Calculated properties

Formula, System, Theory, Zero-point energy [eV]
gaseous Pd(allyl)F, name: (allyl)fluoropalladium, ωB97X-D3(BJ), 1.994